Computed values

According to DFT (PBEsol), the (010) surface of In2Ga2As3Sb (space group Cm) (8.4 Å film) has a CBM depth below vacuum of 3.94 eV.

At the DFT (r2SCAN) level, AlMnSi (space group #107) shows a stiffness matrix element C44 of 209.0 GPa, a Poisson's ratio ν_H in the Hill approximation of 0.179, a longitudinal acoustic velocity (polycrystalline average) of 8.773 km/s, a polycrystalline transverse sound velocity of 5.484 km/s and a Θ_D (elastic) of 788.6 K.

According to vdW-DF2, HSe2Y (space group #11) has a harmonic mean of the directional hole effective masses of 0.715 m0.

According to hybrid DFT (HSE06), the (110) face of Co5Si (space group #123) (slab thickness = 9.1 Å) has a calculated energy band gap of 0.00 eV.

According to DFT (r2SCAN), the (100) face of CoNi2Si6 (space group #12) (slab thickness = 3.8 Å) has a γ_surf of 1.59 J m-2.

At the DFT (LDA) level, the (100) face of IrLaPRhSn (space group #129) (slab thickness = 8.2 Å) shows a work function of 4.17 eV.

According to hybrid DFT (HSE06), a neutral lanthanum self-interstitial in Al2LaPt3 (space group #63) (24-atom host supercell, chemical potentials taken from the elemental phases) (remark: doubtful: it includes the strain energy of another functional's geometry) has an E_form of 2.10 eV.

At the DFT (r2SCAN) level, a substitutional indium impurity at the palladium site in Ge2MgPdSr (space group #119) (on 1 of 5 sublattice sites) shows a density of states within about 0.4 eV of the Fermi energy of 0.260 states/eV per atom.

At the hybrid DFT (HSE06) level, LiCdBO3 (lithium cadmium borate) (space group #2) shows an a of 5.194 Å, a unit-cell edge length b of 5.237 Å, a cell length c of 6.178 Å, a density of 4.448 g/cm³, an average nearest-neighbor distance ⟨d_NN⟩ of 1.598 Å and a shortest interatomic distance d_min of 1.370 Å. As measured, it has a density of 4.5 g/cm³ (α, triclinic).

According to DFT (r2SCAN), the (001) face of Ga2In2La3 (space group #12) (slab thickness = 7.8 Å) has a density of states within about 0.2 eV of the Fermi energy of 0.913 states/eV per atom.

According to hybrid DFT (HSE06), Ge substituting for Si in Y2RuFeSi2 (space group P-4m2) (1 in 8) has a substitution energy of 0.36 eV.

According to GAM, ordered W0.25Mo0.75P1.5As0.5 (space group #8) has a volume of 14.4 Å³ per atom.

At the vdW-DF-cx level, a substitutional sulfur impurity at the phosphorus site in ordered Ga0.75Al0.25P0.25As0.75 (space group #156) (on 1 of 4 sublattice sites) (remark: doubtful) shows a calculated largest eigenvalue gap in the neighborhood of the Fermi level of 0.538 eV.

At the hybrid DFT (HSE06) level, a neutral chromium antisite on the indium site (6-fold site) in CrIn2Se4 (space group #74) (supercell size: 28 atoms) shows a density of states within about 0.4 eV of the Fermi energy of 0.160 states/eV per atom, a spin polarization near the Fermi level of 62.08 %, a M_tot per cell of 18.68 μ_B and a largest on-site spin moment of 3.606 μ_B.

According to SCAN+rVV10, a (001) film of Mg2Pd2Ga3 (about 12 Å thick (on the ordered crystal's own axes), with In for the outermost Ga) has a work function of 4.03 eV.

According to DFT (r2SCAN), the (11-20) surface of BaAuGe (space group P-6m2) (8.9 Å film) has a γ_surf of 0.74 J m-2.

According to r2SCAN+rVV10, Co substituting for Pd (10-fold site) in ScPd7P2 (space group I4/mmm) (1 in 35) has a density of states within about 0.4 eV of the Fermi energy of 0.356 states/eV per atom.

According to DFT (PBEsol), Nb3W4 (space group #146) has a density of states within about 0.4 eV of the Fermi energy of 0.582 states/eV per atom.

At the PET-OMat-S (machine-learned potential) level, ordered Si0.875Ge0.125 (space group #8) shows a volume of 20.8 Å³ per atom.

At the hybrid DFT (HSE06) level, a substitutional magnesium impurity at the zinc site (next to 3 In and 6 Sc) in InScZn (space group #157) (on 1 of 9 sublattice sites) shows a density of states within about 0.4 eV of the Fermi energy of 0.503 states/eV per atom.

At the DFT (PBEsol) level, the (001) surface of InAlSe2 (space group C2/c) (17.2 Å film) shows a γ_surf of 0.49 J m-2.

At the r2SCAN+rVV10 level, a substitutional silver impurity at the cadmium site in ordered Mg0.5Cd0.5GeP2 (space group #82) (on 1 of 5 sublattice sites) (remark: doubtful: the moment doesn't fit the electron count, so bands are partly filled on this k-mesh) shows a M_tot per cell of 0.750 μ_B and a largest on-site spin moment of 0.099 μ_B.

At the hybrid DFT (HSE06) level, the (110) face of CHfN3Zr3 (space group #99) (slab thickness = 9.1 Å) shows a calculated energy band gap of 0.00 eV.

According to DD-RSH-CAM, a neutral lithium antisite on the scandium site in Cl6LiNa2Sc (space group #146) (supercell size: 40 atoms) has a calculated E_LUMO − E_HOMO of 4.655 eV.

At the DFT (r2SCAN) level, LaAlO3 (lanthanum aluminate) (space group #74) shows an enthalpy of formation of -3.69 eV/atom. In experiments on La2Al2O6 (R-3c), the formation enthalpy is -3588 kJ/mol (298 K).

According to SevenNet-l3i5 (machine-learned potential), the (001) face of Rb2SbF5 (rubidium pentafluoroantimonate) (space group #63) (slab thickness = 10.2 Å) has a γ_surf of 0.26 J m-2.

According to HSE06+D3, TiSn2S6 (space group P-31m) has a calculated minimum direct energy gap of 1.246 eV.

At the MS2 level, a sheet of ordered W0.5Mo0.5SeTe (space group #8) (2-layer) shows a CBM depth below vacuum of 3.88 eV.

At the DFT (r2SCAN) level, Heusler AlTiZr2 shows a volume of 20.1 Å³ per atom.

At the DFT (r2SCAN) level, the (10-10) face of hexagonal dichromium nitride (slab thickness = 4.1 Å) shows an average nearest-neighbor distance ⟨d_NN⟩ of 1.888 Å, a film thickness t from the outermost nuclear positions of 2.934 Å and a shortest interatomic distance d_min of 1.847 Å.

According to DFT (PBEsol), a substitutional gallium impurity at the nickel site (site 3 of 3) in Ni3PdPt2 (space group #5) (on 1 of 18 sublattice sites) has an a of 4.542 Å, a unit-cell edge length b of 7.983 Å, a cell length c of 4.506 Å, a mean distance between the dopant and its 12 nearest neighbours of 2.646 Å and a relative change in volume per atom of 0.671 %.

According to DFT (r2SCAN), the (010) face of AsBa2HgSb (space group #11) (slab thickness = 7.1 Å) has an ionization potential (IP) of 3.54 eV.